At the optB88-vdW level, a 2D form of BiGaTa₂Se₈ (space group P2, No. 3) (2-layer stack) shows a conduction band minimum below the vacuum level of 5.07 eV. According to revPBE+D3(BJ), a sheet of CdCl2 (space group R-3m) (5 layers) has a conduction band minimum below the vacuum level of 4.35 eV.